Simulation summary

* monoclinic In1 La2 O6 Y1 in P2$_1$/c, no. 14, hole-type charge carriers: HSE06+SOC Seebeck coefficient at 900 K (doping 1e+18 per cm³) 821 μV/K, Seebeck coefficient at 900 K (doping 1e+19 per cm³) 622 μV/K, Seebeck coefficient at 900 K (doping 1e+20 per cm³) 425 μV/K, Seebeck coefficient at 900 K (doping 1e+21 per cm³) 232 μV/K
* rhombohedral Ge1 Se1 in R$\bar{3}$m, no. 166, mobile electrons: HSE06+SOC Seebeck coefficient at 900 K (doping 1e+18 per cm³) -97 μV/K, Seebeck coefficient at 900 K (doping 1e+19 per cm³) -142 μV/K, Seebeck coefficient at 900 K (doping 1e+20 per cm³) -226 μV/K, Seebeck coefficient at 900 K (doping 1e+21 per cm³) -103 μV/K
* 3R-MoTe$_2$, mobile electrons: HSE06+SOC Seebeck coefficient at 900 K (doping 1e+18 per cm³) -699 μV/K, Seebeck coefficient at 900 K (doping 1e+19 per cm³) -554 μV/K, Seebeck coefficient at 900 K (doping 1e+20 per cm³) -358 μV/K, Seebeck coefficient at 900 K (doping 1e+21 per cm³) -172 μV/K
* tetragonal Cd3 Mg2 Se5 in I$\bar{4}$m2, no. 119, hole-type charge carriers: r²SCAN+SOC Seebeck coefficient at 900 K (doping 1e+18 per cm³) 705 μV/K, Seebeck coefficient at 900 K (doping 1e+19 per cm³) 507 μV/K, Seebeck coefficient at 900 K (doping 1e+20 per cm³) 314 μV/K, Seebeck coefficient at 900 K (doping 1e+21 per cm³) 147 μV/K